DFT results

1. hydroxylated (1̄11)-oriented monoclinic HfO₂ surface with 2.3 × 10¹⁴ terminal and 2.3 × 10¹⁴ bridging OH per cm², loss peak (mostly the O-H stretch of hydrogen-bonded OH bonded to two Hf) in the infrared difference spectrum (after less before, reacting groups only, field normal to the surface, 20 cm-1 line width) of the step O-H* + Si2Cl6 → O-Si(SiCl3)Cl2* + HCl (SiCl3 = trichlorosilyl), 1.3 nm² cell: r2SCAN+rVV10 (remark: not checked against measurements; the product may have lower forms) IR intensity loss per cell (equivalent single line of the same peak height) 75 km/mol
2. α-cristobalite SiO₂(101) slab bearing 4.9 single silanols (≡Si-OH) per square nanometer of surface, loss peak (mostly the O-H stretch of weakly hydrogen-bonded OH bonded to Si; the higher in wavenumber of 2 such) in the infrared difference spectrum (after less before, reacting groups only, field normal to the surface, 20 cm-1 line width) of the step Mo(CO)6 → Mo(CO)5* + CO, 1.6 nm² cell: r2SCAN+rVV10 (remark: not checked against measurements; the product may have lower forms) IR intensity loss per cell (equivalent single line of the same peak height) 9.1 km/mol